DFT results

According to RPBE on rescaled rev-vdW-DF2 geometries, Al in place of one Si atom 0.6 Å below the Si-terminated hexagonal MoSi2(10-11) surface (remark: the same calculation in rev-vdW-DF2 missed its lab check on pure metals) has an energy to replace one silicon atom with aluminum using the elemental solids as reservoirs of -0.02 eV and an energy of segregation from the corresponding site 4.5 Å deep to this site (negative if favorable) of -0.11 eV.
At the rev-vdW-DF2 level, F in place of one Ni atom 1.7 Å below the Ni/Si-terminated NiSi(111) surface (axes b < a < c, F relaxes off the site) (remark: this method missed its lab check on pure metals; metastable, as the impurity lies over 1 eV lower away from the site) shows an energy to replace nickel with fluorine, using ferromagnetic solid nickel and gas-phase HF minus ½ H$_2$ as reservoirs of 2.85 eV and an energy of segregation from the corresponding site 4.0 Å deep to this site (negative if favorable) of -0.20 eV.
According to r2SCAN+rVV10 on rescaled rev-vdW-DF2 geometries, Zn in place of one Co atom 3.0 Å below the Co/Si-terminated CoSi(100) surface (remark: the same calculation in rev-vdW-DF2 missed its lab check on pure metals; the slab may have a lower magnetic state; the clean slab may be magnetic) has an energy to replace one cobalt atom with zinc, using solid zinc and ferromagnetic solid cobalt as reservoirs of 1.61 eV.
According to BEEF-vdW on rescaled rev-vdW-DF2 geometries, Br in place of one Nb atom 3.3 Å below the Si-terminated NbSi2(10-12) surface (Br relaxes off the site) (remark: the same calculation in rev-vdW-DF2 missed its lab check on pure metals; a host atom moved far off its site; metastable, as a structure with a displaced host atom lies over 1 eV lower) has a substitution energy ΔE$_{sub}$ (Br source: HBr gas minus 0.5 H$_2$, Nb sink: solid Nb) of 5.71 eV.
According to PBEsol on r2SCAN geometries, substitutional Sn on the Ta site in amorphous Ru$_{50}$Ta$_{50}$ (sample mean, one value per site) (remark: not checked against measurements; a learned potential made the glass; only 2 sites gave a value) has an E$_{sub}$ with μ_Sn and μ_Ta set to the bulk elements of 0.49 eV.
According to BEEF-vdW on rescaled rev-vdW-DF2 geometries, O in place of one Si atom 0.4 Å below the Si-terminated TaSi2(10-12) surface (O relaxes off the site) (remark: the same calculation in rev-vdW-DF2 missed its lab check on pure metals) has a formation energy of substitutional O on the Si site relative to H$_2$O(g) − H$_2$(g) and Si(s) of -0.59 eV and an energy of segregation from the corresponding site 4.2 Å deep to this site (negative if favorable) of -3.47 eV.
At the RPBE on rescaled rev-vdW-DF2 geometries level, a single N-for-Ti substitution 1.3 Å under the terminating Al plane of Al$_3$Ti(110) (optimized geometry has N off its nominal site) (remark: the same calculation in rev-vdW-DF2 missed its lab check on pure metals; metastable, as a structure with a displaced host atom lies lower) shows a substitutional incorporation energy (N source: gaseous NH$_3$ minus 3/2 H$_2$, Ti sink: crystalline Ti) of 2.73 eV and an energy of segregation from the corresponding site 4.0 Å deep to this site (negative if favorable) of 0.12 eV.
According to BEEF-vdW on rescaled rev-vdW-DF2 geometries, F in place of one Ti atom 1.8 Å below the Si-terminated C54-TiSi2(111) surface (axes a < b < c, F relaxes off the site) (remark: the same calculation in rev-vdW-DF2 missed its lab check on pure metals; the clean surface is partly reconstructed; metastable, as the impurity lies lower away from the site) has a substitution energy ΔE$_{sub}$ (F source: HF gas minus 0.5 H$_2$, Ti sink: solid Ti) of 2.82 eV and an energy of segregation from the corresponding site 4.7 Å deep to this site (negative if favorable) of -1.78 eV.
According to r2SCAN+rVV10 on rescaled rev-vdW-DF2 geometries, substitutional Ag on one Si site 0.5 Å below the Si-terminated (112) surface of tetragonal WSi$_2$ (remark: the same calculation in rev-vdW-DF2 missed its lab check on pure metals) has an energy to replace one silicon atom with silver using the elemental solids as reservoirs of 0.55 eV and an energy of segregation from the corresponding site 4.4 Å deep to this site (negative if favorable) of -2.62 eV.
At the PBEsol on r2SCAN geometries level, Mo on Ta's site in amorphous TaC (mean over sites) (remark: not checked against measurements; a learned potential made the glass) shows an E$_{sub}$ with μ_Mo and μ_Ta set to the bulk elements of 0.83 eV.
According to RPBE on rescaled rev-vdW-DF2 geometries, a single Si-for-Ru substitution 4.3 Å under the terminating Al plane of RuAl(100) (remark: the same calculation in rev-vdW-DF2 missed its lab check on pure metals) has an energy to replace one ruthenium atom with silicon using the elemental solids as reservoirs of 0.72 eV.
At the r2SCAN+rVV10 on rescaled rev-vdW-DF2 geometries level, Pt substituting for one Ir atom 2.2 Å beneath the stepped Ir(211) surface (remark: the same calculation in rev-vdW-DF2 missed its lab check on pure metals) shows an energy to replace one iridium atom with platinum using the elemental solids as reservoirs of 0.21 eV and an energy of segregation from the corresponding site 4.6 Å deep to this site (negative if favorable) of -0.06 eV.
According to RPBE on rescaled rev-vdW-DF2 geometries, Nb substituting for one Mo atom in the first layer of the Mo(110) surface (remark: the same calculation in rev-vdW-DF2 missed its lab check on pure metals) has an energy to replace one molybdenum atom with niobium using the elemental solids as reservoirs of -0.51 eV and an energy of segregation from the corresponding site 4.4 Å deep to this site (negative if favorable) of -0.12 eV.
At the r2SCAN+rVV10 on rescaled rev-vdW-DF2 geometries level, Sb replacing one Rh atom at a depth of 3.3 Å in Si-terminated RhSi(011) (MnP structure) (lattice constants ordered b < a < c) (remark: the same calculation in rev-vdW-DF2 missed its lab check on pure metals; a whole plane shifted sideways, so it may depend on the slab's size; metastable, as a structure with a displaced host atom lies lower) shows a substitutional incorporation energy (Sb source: gaseous SbH$_3$ minus 3/2 H$_2$, Rh sink: crystalline Rh) of 2.26 eV.
According to r2SCAN+rVV10 on rescaled rev-vdW-DF2 geometries, Zr-doped Rh(111) (one substitutional dopant, site 2.2 Å below the surface) (remark: the same calculation in rev-vdW-DF2 missed its lab check on pure metals; the slab may have a lower magnetic state) has an energy to replace one rhodium atom with zirconium using the elemental solids as reservoirs of -2.86 eV and an energy of segregation from the corresponding site 4.3 Å deep to this site (negative if favorable) of -0.63 eV.
According to RPBE on rescaled rev-vdW-DF2 geometries, a single W-for-Ir substitution 0.6 Å under the terminating Si plane of IrSi(011) (lattice constants ordered b < a < c) (remark: the same calculation in rev-vdW-DF2 missed its lab check on pure metals) has an energy to replace one iridium atom with tungsten using the elemental solids as reservoirs of 2.15 eV and an energy of segregation from the corresponding site 3.5 Å deep to this site (negative if favorable) of 0.47 eV.
At the BEEF-vdW on rescaled rev-vdW-DF2 geometries level, substitutional P at a top-layer Al site of the Al-terminated Al$_3$Ta(110) surface (remark: the same calculation in rev-vdW-DF2 missed its lab check on pure metals) shows a substitutional incorporation energy (P source: gaseous PH$_3$ minus 3/2 H$_2$, Al sink: crystalline Al) of -0.40 eV and an energy of segregation from the corresponding site 5.3 Å deep to this site (negative if favorable) of -1.04 eV.
At the RPBE on r2SCAN geometries level, Au on Ta's site in amorphous TaN (mean over sites) (remark: not checked against measurements; a learned potential made the glass) shows an E$_{sub}$ with μ_Au and μ_Ta set to the bulk elements of 2.80 eV.
At the DFT-r2SCAN level, substitutional Ru on the Ti site in amorphous Ti$_{38}$B$_{25}$N$_{37}$ (sample mean, one value per site) (remark: not checked against measurements; a learned potential made the glass) shows an E$_{sub}$ with μ_Ru and μ_Ti set to the bulk elements of 2.66 eV.
At the r2SCAN+rVV10 on rescaled rev-vdW-DF2 geometries level, Ge substituting for one Si atom at a depth of 5.6 Å in Si-terminated ZrSi$_2$(021) (axes c < a < b) (remark: the same calculation in rev-vdW-DF2 missed its lab check on pure metals) shows an energy to replace one silicon atom with germanium using the elemental solids as reservoirs of 0.12 eV.
According to RPBE on rescaled rev-vdW-DF2 geometries, P in place of one N atom 2.1 Å below the TiN(100) surface (remark: the same calculation in rev-vdW-DF2 missed its lab check on pure metals) has a substitution energy (P taken from gaseous PH3 minus 3/2 H2, N returned to gaseous NH3 minus 3/2 H2) of 3.10 eV and an energy of segregation from the corresponding site 4.3 Å deep to this site (negative if favorable) of -0.02 eV.
At the r2SCAN+rVV10 on rescaled rev-vdW-DF2 geometries level, I in place of one Ni atom 2.1 Å below the Al/Ni-terminated NiAl(110) surface (remark: the same calculation in rev-vdW-DF2 missed its lab check on pure metals; metastable, as a structure with a displaced host atom lies over 1 eV lower) shows an energy to replace nickel with iodine, using ferromagnetic solid nickel and gas-phase HI minus ½ H$_2$ as reservoirs of 5.51 eV and an energy of segregation from the corresponding site 4.2 Å deep to this site (negative if favorable) of -1.25 eV.
According to rev-vdW-DF2, one chlorine atom incorporated on the iridium sublattice of IrAl at 2.3 Å below the Al/Ir-terminated (110) face (optimized geometry has Cl off its nominal site) (remark: this method missed its lab check on pure metals; metastable, as the impurity lies over 1 eV lower away from the site) has a substitution energy ΔE$_{sub}$ (Cl source: HCl gas minus 0.5 H$_2$, Ir sink: solid Ir) of 4.01 eV and an energy of segregation from the corresponding site 4.4 Å deep to this site (negative if favorable) of -1.10 eV.
According to rev-vdW-DF2, Sn substituting for one Ru atom 2.3 Å beneath the stepped Ru(10$\bar{1}$5) surface (remark: this method missed its lab check on pure metals) has a substitutional defect formation energy with chemical potentials from solid α-Sn and solid Ru of 0.59 eV and an energy of segregation from the corresponding site 3.9 Å deep to this site (negative if favorable) of -0.08 eV.
At the rev-vdW-DF2 level, Co/Si-terminated CoSi$_2$(110) with one Si atom in the outermost plane replaced by Mo (optimized geometry has Mo off its nominal site) (remark: this method missed its lab check on pure metals) shows an energy to replace one silicon atom with molybdenum using the elemental solids as reservoirs of 1.40 eV and an energy of segregation from the corresponding site 3.8 Å deep to this site (negative if favorable) of 0.66 eV.
According to rev-vdW-DF2, one silicon atom incorporated on the rhodium sublattice of RhAl at 0.2 Å below the Al/Rh-terminated (110) face (remark: this method missed its lab check on pure metals) has an energy to replace one rhodium atom with silicon using the elemental solids as reservoirs of 1.56 eV and an energy of segregation from the corresponding site 4.3 Å deep to this site (negative if favorable) of -1.89 eV.
At the rev-vdW-DF2 level, Ni in place of one Co atom 2.1 Å below the Al/Co-terminated CoAl(110) surface (remark: this method missed its lab check on pure metals) shows a substitution energy (Ni taken from ferromagnetic solid Ni, Co returned to ferromagnetic solid Co) of -0.23 eV and an energy of segregation from the corresponding site 4.1 Å deep to this site (negative if favorable) of -0.20 eV.
At the r2SCAN+rVV10 on rescaled rev-vdW-DF2 geometries level, Ru in place of one Pd atom 4.5 Å below the Pd(111) surface (remark: the same calculation in rev-vdW-DF2 missed its lab check on pure metals) shows an energy to replace one palladium atom with ruthenium using the elemental solids as reservoirs of 0.56 eV.
At the PBEsol on r2SCAN geometries level, substitutional Ta on the Ti site in amorphous Ti$_{42}$Si$_8$N$_{50}$ (sample mean, one value per site) (remark: not checked against measurements; a learned potential made the glass) shows an E$_{sub}$ with μ_Ta and μ_Ti set to the bulk elements of 1.11 eV.
At the r2SCAN+rVV10 on rescaled rev-vdW-DF2 geometries level, one Pt atom filling a single Cu vacancy 3.5 Å beneath the Al-terminated (001) facet of CuAl$_2$ (θ) (remark: the same calculation in rev-vdW-DF2 missed its lab check on pure metals) shows an energy to replace one copper atom with platinum using the elemental solids as reservoirs of -1.90 eV.
According to PBEsol on r2SCAN geometries, W on Ru's site in amorphous Ru50Ta50 (mean over sites) (remark: not checked against measurements; a learned potential made the glass; only 2 sites gave a value) has an E$_{sub}$ with μ_W and μ_Ru set to the bulk elements of 0.77 eV.
According to rev-vdW-DF2, Ta in place of one W atom 4.6 Å below the W(100) surface (remark: this method missed its lab check on pure metals) has an energy to replace one tungsten atom with tantalum using the elemental solids as reservoirs of -0.26 eV.